DFT results

Within v2-sregTM, CuAl2Co in P4/mmm is found to have an electronic DOS in a window of about ±0.4 eV centered on the Fermi energy of 0.316 states/eV per atom, a spin polarization near the Fermi level of 2.49 % and a largest atomic spin magnetic moment of 0.672 Bohr magnetons.
Within HSE06 hybrid DFT, MnV2Ti in Immm is found to have an electronic DOS in a window of about ±0.4 eV centered on the Fermi energy of 0.666 states/eV per atom.
Within BEEF-vdW, Au2PdNiSb8 in I4/mmm is found to have an electronic DOS in a window of about ±0.4 eV centered on the Fermi energy of 0.440 states/eV per atom.
Within DFT (PBEsol), Cu3Ta4 in P6/mmm is found to have an electronic DOS in a window of about ±0.4 eV centered on the Fermi energy of 0.807 states/eV per atom, a Hill-averaged shear modulus G_H of 93.04 GPa, a Hill Young's modulus E_H of 242.3 GPa, a C11 of 337.7 GPa, a C12 of 159.7 GPa and a C13 of 109.1 GPa.
ScHf3Ti2 in Amm2 was studied in AM05, where its electronic DOS in a window of about ±0.4 eV centered on the Fermi energy equals 1.054 states/eV per atom.
Within DFT (PBEsol), AlMoNb2C2 in P6_3mc is found to have an electronic DOS in a window of about ±0.4 eV centered on the Fermi energy of 0.401 states/eV per atom, a Hill-averaged shear modulus G_H of 143.3 GPa, a Hill Young's modulus E_H of 354.8 GPa, a C11 of 417.5 GPa, a C12 of 145.5 GPa and a C13 of 134.6 GPa.
Within HSE06 hybrid DFT, Ir6Zr2HfSc3 in C2/m is found to have an electronic DOS in a window of about ±0.4 eV centered on the Fermi energy of 0.340 states/eV per atom and an alloy formation enthalpy from the Cmmm parent compounds ScHfIr2 and ScZrIr2 of -0.018 meV per atom.
AlTi3N2 MAX phase (constrained to the Ti3GaN2 lattice) was studied in r2SCAN+D3(BJ), where its electronic DOS in a window of about ±0.4 eV centered on the Fermi energy equals 0.421 states/eV per atom.
Within WC, ordered Ge2.5Sn1.5C3 in Cm is found to have an electronic DOS in a window of about ±0.4 eV centered on the Fermi energy of 0.222 states/eV per atom.
germanium in Cmcm was studied in DFT (PBEsol), where its electronic DOS in a window of about ±0.4 eV centered on the Fermi energy equals 0.069 states/eV per atom and its largest normal-mode wavenumber at the simulation cell's Brillouin-zone center equals 288.1 cm^-1.
Within r2SCAN meta-GGA, MoTiN2 in P312 is found to have an electronic DOS in a window of about ±0.4 eV centered on the Fermi energy of 0.330 states/eV per atom.
Ni3V in Fmmm was studied in DFT (PBEsol), where its electronic DOS in a window of about ±0.4 eV centered on the Fermi energy equals 0.824 states/eV per atom and its largest normal-mode wavenumber at the simulation cell's Brillouin-zone center equals 299.8 cm^-1.
VCo in P2/m was studied in DFT (PBEsol), where its electronic DOS in a window of about ±0.4 eV centered on the Fermi energy equals 0.985 states/eV per atom and its largest normal-mode wavenumber at the simulation cell's Brillouin-zone center equals 320.6 cm^-1.
Within DFT-LDA, SnPb in P4/mmm is found to have an electronic DOS in a window of about ±0.4 eV centered on the Fermi energy of 0.464 states/eV per atom, a Hill-averaged shear modulus G_H of 10.91 GPa, a Hill Young's modulus E_H of 30.77 GPa, a Poisson's ratio (Voigt–Reuss–Hill average) of 0.410, an isotropic aggregate V_P of 2.686 km s⁻¹ and a polycrystalline transverse sound velocity of 1.050 km s⁻¹.
Within HSE06 hybrid DFT, Ti3C2Ta in P6_3/mmc is found to have an electronic DOS in a window of about ±0.4 eV centered on the Fermi energy of 0.459 states/eV per atom.
PbAl2Co2Si in Imma (constrained to the Co2Al2SiGe lattice) was studied in HSE06 hybrid DFT, where its electronic DOS in a window of about ±0.4 eV centered on the Fermi energy equals 0.381 states/eV per atom.
Ir4Ti in I4/m was studied in DFT (PBEsol), where its electronic DOS in a window of about ±0.4 eV centered on the Fermi energy equals 0.693 states/eV per atom and its largest normal-mode wavenumber at the simulation cell's Brillouin-zone center equals 266.0 cm^-1.
Within HSE12s+SOC, Al3RuTa2 in P6_3/mmc is found to have an electronic DOS in a window of about ±0.4 eV centered on the Fermi energy of 0.498 states/eV per atom.
Within DFT (PBEsol), MoIr3 in Pm-3m is found to have an electronic DOS in a window of about ±0.4 eV centered on the Fermi energy of 0.797 states/eV per atom, a Hill-averaged shear modulus G_H of 235.2 GPa, a Hill Young's modulus E_H of 582.6 GPa, a C11 of 619.6 GPa, a C12 of 246.9 GPa and a C44 of 274.9 GPa.
Nb4Si3GeS4 in I-42m (constrained to the Nb4Si3GeSe4 lattice) was studied in rVV10, where its electronic DOS in a window of about ±0.4 eV centered on the Fermi energy equals 0.448 states/eV per atom.
Within MN12-SX, Zr2TaSi3C6 in P3m1 (remark: doubtful: the average over energy may be far from the value at the Fermi level itself, and can even change the other way) is found to have an electronic DOS in a window of about ±0.4 eV centered on the Fermi energy of 0.194 states/eV per atom.
AuCu3V2Nb4 in Amm2 was studied in r2SCAN+SOC, where its electronic DOS in a window of about ±0.4 eV centered on the Fermi energy equals 0.651 states/eV per atom.
Ni2AuSi in I4/mcm was studied in HSE06 hybrid DFT, where its electronic DOS in a window of about ±0.4 eV centered on the Fermi energy equals 0.333 states/eV per atom.
Ga2PN in P4/mmm was studied in r2SCAN meta-GGA, where its electronic DOS in a window of about ±0.4 eV centered on the Fermi energy equals 0.366 states/eV per atom and its largest normal-mode wavenumber at the simulation cell's Brillouin-zone center equals 407.5 cm^-1.
TmZn2 in Imma was studied in r2SCAN meta-GGA, where its electronic DOS in a window of about ±0.4 eV centered on the Fermi energy equals 1.073 states/eV per atom, its spin polarization near the Fermi level equals -50.10 % and its largest atomic spin magnetic moment equals 1.626 Bohr magnetons.
Within r2SCAN+rVV10, RhMnCaAsP in Imm2 is found to have an electronic DOS in a window of about ±0.4 eV centered on the Fermi energy of 0.480 states/eV per atom and an alloy formation enthalpy from the I-4m2 parent compounds CaMnRhP2 and CaMnRhAs2 of -2.671 meV per atom.
Ga4Pd4NbZr3 in Cm was studied in r2SCAN meta-GGA, where its electronic DOS in a window of about ±0.4 eV centered on the Fermi energy equals 0.634 states/eV per atom, its largest normal-mode wavenumber at the simulation cell's Brillouin-zone center equals 238.4 cm^-1 and its alloy formation enthalpy from the I4mm parent compounds NbPdGa and ZrPdGa equals 11.28 meV per atom.
Within DFT (PBEsol), InMg9Si2 in P4/mmm is found to have an electronic DOS in a window of about ±0.4 eV centered on the Fermi energy of 0.367 states/eV per atom, a Hill-averaged shear modulus G_H of 26.72 GPa, a Hill Young's modulus E_H of 67.91 GPa, a C11 of 79.70 GPa, a C12 of 39.75 GPa and a C13 of 28.56 GPa.
Within r2SCAN meta-GGA, In3Al3N2Sb4 in P3m1 is found to have an electronic DOS in a window of about ±0.4 eV centered on the Fermi energy of 0.191 states/eV per atom.
In4AuCuSc6 in I4/mmm (under biaxial strain of +3% in the (001) plane) was studied in vdW-DF3-opt2, where its electronic DOS in a window of about ±0.4 eV centered on the Fermi energy equals 0.835 states/eV per atom.
Al3Cu2ZnSm6 in Cmmm was studied in HSE06 hybrid DFT, where its electronic DOS in a window of about ±0.4 eV centered on the Fermi energy equals 0.802 states/eV per atom, its spin polarization near the Fermi level equals 34.23 % and its largest atomic spin magnetic moment equals 5.837 Bohr magnetons.
ordered La3As1.5P0.5 in Cm was studied in HSE06 hybrid DFT, where its electronic DOS in a window of about ±0.4 eV centered on the Fermi energy equals 0.553 states/eV per atom and its alloy formation enthalpy from the P-3m1 parent compounds La3P2 and La3As2 equals 1.688 meV per atom.